Crystal, Space group, Functional, Volume per atom [Å^3/atom]
Be1 Cd2 Hg1 S4, R3m, r²SCAN+rVV10+SOC, 22.3